Computed values

Formula & Symmetry & System & Theory & Result \\
\hline
calcite-type ScBO3 & R-3c & - & PBE & hole conductivity effective mass (directional harmonic mean) 1.691 m_0 \\
1T-HfS2 & P-3m1 & +2% uniaxial strain along [1-100] & PBE+D3(BJ) & mean atomic volume 21.9 A^3/atom \\
scheelite GeO$_{4}$Th & - & (001) biaxial strain, ε = +0.75% & PET-OMat-S (machine-learned potential) & E(ε) − E(0) 1.296 meV atom⁻¹; average in-plane stress (σ$_{xx}$ + σ$_{yy}$)/2 (tensile > 0) 2.122 GPa \\
Al$_{3}$As$_{4}$Ga$_{5}$P$_{4}$ & Cm & - & SevenNet-l3i5+D3(BJ) (machine-learned potential) & mean atomic volume 21.3 A^3/atom \\